DFT results

Task: estimate the r2SCAN meta-GGA result for Na₂TaNbSe₆ in #146.
Answer: formation energy -0.89 eV/atom

Q: What does DFT (PBE) give for Pb₃V₂O₇ in #139 (remark: doubtful: it includes the strain energy of another functional's geometry)?
A: The formation energy is -1.72 eV/atom.

Task: estimate the DFT (PBEsol) result for TaNbSe₅ in #8 (remark: doubtful: it includes the strain energy of another functional's geometry).
Answer: formation energy -0.39 eV/atom

Task: estimate the PET-OMat-S (machine-learned potential) result for RuPtAg₂Al₈ in #5.
Answer: formation energy -0.23 eV/atom

Task: estimate the DFT (PBEsol) result for laffittite (AgHgAsS₃).
Answer: formation energy -0.16 eV/atom

Q: What does PET-OMat-S (machine-learned potential) give for HgMnSe₂ in #160?
A: The formation energy is -0.29 eV/atom.

Task: estimate the r2SCAN meta-GGA result for MgYLuGe₂ in #65 (remark: doubtful: it includes the strain energy of another functional's geometry).
Answer: formation energy -0.84 eV/atom

Task: estimate the DFT (PBEsol) result for HfP₂S₆ in #43.
Answer: formation energy -0.69 eV/atom

Task: estimate the PET-MAD-S 1.6 (machine-learned potential) result for InNbS4 in R-3m.
Answer: formation energy -0.68 eV/atom

Q: What does r2SCAN meta-GGA give for TiSnS₃Se in #156 (remark: doubtful: it includes the strain energy of another functional's geometry)?
A: The formation energy is -0.93 eV/atom.

Q: What does RPBE give for Nb3Mo2CN4 in Amm2?
A: The formation energy is -0.67 eV/atom.

Q: What does r2SCAN+rVV10 give for GeSSe in P2/m (remark: doubtful: it includes the strain energy of another functional's geometry)?
A: The formation energy is -0.25 eV/atom.